BaSr4Ca (P4/mmm); LDA (VWN); density of states within about 0.2 eV of the Fermi level: 1.212 states/eV per atom